GGA-PBEsol predicts that Ge3SiO8 (R-3) (under uniaxial strain of -0.8% in the [1-100] direction) has a reciprocal of the direction-averaged inverse hole effective mass of 0.887 m₀, a ΔE vs. the undeformed cell of 0.715 meV per atom and a σ_uniaxial (tensile > 0) of -3.643 GPa.
r²SCAN gives K4Cd2CS2 (P4/mmm) (under an applied pressure of 2 GPa) a N(E) within ~0.2 eV of EF of 0.440 states/eV per atom.
HSE predicts that titanium nitride fluoride (TiNF) (F-43m) has a theoretical band-gap energy of 2.96 eV.
rev-vdW-DF2 predicts that a two-dimensional (2D) nanosheet of CdC12 has a work function φ of 4.52 eV.
GGA-PBEsol predicts that InPNi2O6 (R3) has a lowest zone-centre optic mode frequency (negative when imaginary) of 147.0 cm⁻¹.
r²SCAN gives HfTa3Se5O3 (Pmm2) a N(E) within ~0.4 eV of EF of 0.256 states/eV per atom.
SevenNet-l3i5 (machine-learned potential) predicts that VFeNiGe (F-43m) has a volume per atom of 11.9 Å3/atom.
GGA-PBE gives InGaB2N4 (R3m) a D_calc of 5.617 g/cm^3, a mean nearest-neighbour (NN) spacing of 1.700 Å, a length of lattice vector a of 2.986 Å, a lattice constant c of 30.12 Å and an average B-site bond length (4 nearest neighbors) of 1.727 Å.